DFT results

| compound | symmetry | system | functional | remark | result |
|---|---|---|---|---|---|
| InGaZnO4 in a low-density amorphous state at 4.75 g/cm³ | - | In atom (bonded to 5 O; to 6 O without the defect; 2.61 Å from the defect) at interstitial H (charge -1; as a hydroxyl; nearest metals Zn at 2.5 Å, In at 2.6 Å, Zn at 2.6 Å, In at 3.0 Å and Zn at 3.0 Å) | LAK on r²SCAN geometries | such values missed their lab check, which had only other elements; a learned potential made the glass; it may ionize in a larger cell; metals trap two of the electrons, and in HSE06 such forms are almost never as stable as charge +1 | ¹¹⁵In NMR quadrupolar coupling parameter C_Q -241 MHz |
| polar orthorhombic (Pca2_1) Hf0.5Zr0.5O2, Ga on 6.25% of cation sites, Sc on 6.25% of cation sites, compensating O vacancies on 3.12% of O sites | - | stress-free, one quasi-random Hf14Zr14Ga2Sc2O62 cell, uniform polarization reversal with oxygen crossing the cation planes, through Pbcm | DFT-PBEsol | not checked against measurements; a more distorted form of the stress-free polar phase is lower; includes an atom's hop to another site | polarization switching barrier 134.8 meV per formula unit; end-point energy difference of the switching path (final minus initial) at fixed dopant arrangement 8.4 meV per formula unit; half the switched polarization along c 72.9 μC/cm2 |
| elementary step cyclo[C(CH2CH3)(SiI3)CHCHCHCH]* → C5H4Et* + SiI3* on CsCl-type RuSi(110) (Ru/Si termination) | - | - | r²SCAN+rVV10//rev-vdW-DF2 | not checked against measurements | reaction energy with each species adsorbed separately -2.02 eV |
| acac* + NH3* → Hacac* + NH2* on Cu(111) | - | Hacac: acetylacetone (enol), acac: acetylacetonate | RPBE//rev-vdW-DF2 | a lower minimum lies just before the saddle | ΔE‡ from the separately adsorbed reactants 0.72 eV |
| the reaction CH2NC* + O* → CHNC* + OH* on Ru(0001) | - | - | optB88-vdW//rev-vdW-DF2 | the same calculation in rev-vdW-DF2 missed its lab check | ΔE‡ from the separately adsorbed reactants 1.74 eV |
| the reaction SiCl3CH3* → SiCl2CH3* + Cl* on Si-terminated tetragonal MoSi2(112) | - | - | harmonic transition-state theory on RPBE//rev-vdW-DF2 | the reactant is unbound in this method, so this means little | log10 k_fwd (s⁻¹) at 200 °C 1.7; log10 k_fwd (s⁻¹) at 300 °C 3.5; log10 k_fwd (s⁻¹) at 400 °C 4.8 |
| amorphous In-Ga-Zn-O (In:Ga:Zn = 1:3:6) | - | O atom (neighbours Ga at 1.87 Å (which has 4 O), Ga at 1.91 Å (4 O), Ga at 1.91 Å (4 O)), defect-free, quenched sample 3 | r²SCAN ΔSCF | not checked against measurements; a learned potential made the glass | core-electron binding energy shift ΔCEBE of O 1s from the O mean in the defect-free film 0.78 eV |
| slab model of the orthorhombic Pca21 HfO2 (001) surface (free-standing, 4 cation layers) | - | polar axis c, with 2 × (O replaced by 2 F) on each face per 26 Å² cell, faces named by its polarization as cut | r²SCAN+rVV10 | not checked against measurements; the film left that phase as it relaxed, and what it became depends on the search; rough, as the bare film leaves this phase | ΔE_rxn per O exchanged for 2 F (clean-slab reference, HF consumed, H2O formed, negative if favored) -2.777 eV |
| LaPt5 | P6/mmm | r2SCAN structure | r²SCAN + Boltzmann transport with a constant mean free path | not checked against measurements | Δρ_⊥/ρ_0 (orbital, averaged over three axes, Bλ = 100 T·nm) 3.5 %; Δρ_⊥/ρ_0 (orbital, averaged over three axes, Bλ = 1000 T·nm) 66 %; orbital Δρ_∥/ρ_0 averaged over three axes at Bℓ = 100 T·nm 1.9 %; orbital Δρ_∥/ρ_0 averaged over three axes at Bℓ = 1000 T·nm 24 % |
| exit-channel complex of the gas-phase IrCl3 + H → IrCl2 + HCl abstraction | - | quartet | ωB97X-D3(BJ) | - | interatomic distance R(Ir-Cl) for the bond cleaved during the reaction 2.85 Å; Mayer bond order of the Ir–Cl bond broken in the reaction 0.21; H-Cl bond distance (bond that forms during the reaction) 1.29 Å; Mayer bond index of the H-Cl bond that the reaction creates 0.95 |
| silanol-terminated SiO2 (α-cristobalite, (101) face) with 4.9 single ≡Si–OH sites per nm² | - | C atom (in C16H41N4Nb; bonded to 3 H and C; one of 9 alike) of reacted Nb(NtBu)(NEt2)3 (turned into C16H41N4Nb (with H2 from the slab, on O)), coverage 0.61 per nm² | r²SCAN on r²SCAN+rVV10 geometries | other products may be lower | ground-state QTAIM charge of C -0.01 e; Bader charge of C with the core hole (hole charge included) -1.12 e; gain in QTAIM electron population of the adsorbate due to the core hole (exaggerates the charge transfer) 0.06; max–min spread in initial-state C 1s chemical shifts among like atoms 0.77 eV |
| the gas-phase abstraction Ir(MeCp)(chd) + NH2 → Ir(cyclo[CH2CHCHCHCHCH])(MeCp) + NH3 | - | chd: 1,3-cyclohexadiene | ωB97M-V//ωB97X-D3(BJ) | this method missed its lab check on transition metals' reaction enthalpies | enthalpy of reaction at 298 K -70.8 kJ/mol; reaction free energy ΔG at 100 °C and 1 bar -73.6 kJ/mol; reaction free energy ΔG at 200 °C and 1 bar -74.6 kJ/mol; reaction free energy ΔG at 300 °C and 1 bar -75.7 kJ/mol; reaction free energy ΔG at 400 °C and 1 bar -76.8 kJ/mol |
| amorphous In-Ga-Sn-O (In:Ga:Sn = 1:1:1) | - | - | DFT-HSE06 | a learned potential made the glass; not checked against measurements | In character of the lowest unoccupied state 18 %; Ga character of the lowest unoccupied state 10 %; Sn character of the lowest unoccupied state 18 %; O character of the lowest unoccupied state 54 % |
| rhodium aluminide (RhAl) | Pm-3m | freestanding (110) thin film (t = 0.63 nm), 3 atomic layers, with 8 Cl atoms/nm² adsorbed in an ordered layer on the top face | RPBE on rescaled r²SCAN geometries | - | electronic density of states D(E_F) per atom of the conducting material 0.401 states/(eV atom) |
| bare W(110) surface | - | reaction Hf(MeCp)2Me(OMe) → Hf(MeCp)2(OMe)* + Me* (Hf(MeCp)2Me(OMe) = methoxo(methyl)bis(methylcyclopentadienyl)hafnium) at a full inhibitor layer of ethanol (bound by EtOH → C2H5O* + ½ H2; 6.7 per nm²), 1.48 nm² cell, gas at 10 Pa | transition-state theory on r²SCAN+rVV10 | not checked against measurements; an unconfirmed saddle; the inhibitors move aside, over an unknown barrier; with estimated vibrations | log10 of the frequency factor for reaction of the adsorbed molecule in s⁻¹ at 250 °C 9.7; log10 of the rate constant from the adsorbed state in s⁻¹ at 250 °C -15.1 |
| tetragonal (P4mm) PbTiO3(001) sandwiched between short-circuited Pt(001) electrodes | - | 17 cation planes thick, ending in PbO, fcc Pt strained to fit the film, abrupt single-domain model, with Ca in place of all the outermost cations at its top interface | r²SCAN+rVV10 | not checked against measurements | energy of the up-polarized state relative to the down-polarized state 0.85 J m-2 |